Computed values

hydroxylated α-cristobalite SiO2(101) (single silanols, 4.9 OH/nm²), Si atom (in C5H14OSbSeSi; bonded to 3 C and Se) of the adsorbed product of the step O-Sb(OEt)2* + Se(SiMe3)2 → O-Sb(OEt)(Se(SiMe3))* + SiMe3(OEt) (earlier: Sb(OEt)3 binds at O-H and loses OEt as EtOH), at a coverage of 0.61/nm² by r2SCAN ΔSCF on r2SCAN+rVV10 geometries (remark: not checked against measurements; the product may have lower forms; less sure, as electrons probably drifted into a level that the hole pulls down) -> core-level Si 2p3/2 binding-energy shift (relative to Si bonded to 3 C and Se in gaseous Se(SiMe3)2) 0.02 eV, final-state (screening) part of the Si 2p3/2 shift (relative to Si bonded to 3 C and Se in gaseous Se(SiMe3)2) -0.53 eV